formula & space group & system & theory & remark & no. of unpaired electrons for defect charge +3 & no. of unpaired electrons for defect charge +2 & no. of unpaired electrons for defect charge 0 & no. of unpaired electrons for defect charge -1 \\
\hline
calcium metagermanate wollastonite & P$\bar{1}$, #2 & N-for-O substitution, Wyck. 2i, x/a = 0.26, y/b = 0.32, z/c = 0.27 & r2SCAN with HSE06 band edges & further charges may be stable & 0.00 & 1 & 1 & 0.00 \\